Calculated properties

When AgMoZn2 [P4/mmm] is calculated with PET-OMat-S (machine-learned potential), the volume is 15 Å³ per atom.

We ran HSE06 on YAgPb2S4 [P2/m] and found that its mean electron mass is 0.31 electron masses.

When Al3Mn2Os [P4/mmm] is calculated with HSE06, the net moment is 1.3 μB per atom.

We ran PBEsol on BeCd2S3 [Cmc21] and found that its theoretical band gap is 2.0 eV.

We ran PBEsol on Cd2Hg3Zn3Te8 [P3m1] and found that its theoretical band gap is 0.0 eV.

We ran PBEsol on Hf2V2W3 [R-3m] and found that its volume is 16 Å³ per atom.

When Al2SeSn [I-42d] ((110)-plane biaxial strain: +3%, cell clamped out of plane) is calculated with PBEsol, the lowest optical phonon at the zone centre (negative if imaginary) is 66.46 cm⁻¹.

We ran HSE06 on Al2As5BGa2 [R3m] (under biaxial strain of +1.5% in the (10-10) plane) and found that its volume is 22 Å³ per atom.